{"formula": "cubic aluminum arsenide", "xc": "PBEsol", "radial distance R of the 4 nearest Al atoms from As [Å]": 2.46, "longitudinal force constant ΦL(As–Al) for the 4 Al atoms nearest to As [eV/Å²]": 5.8}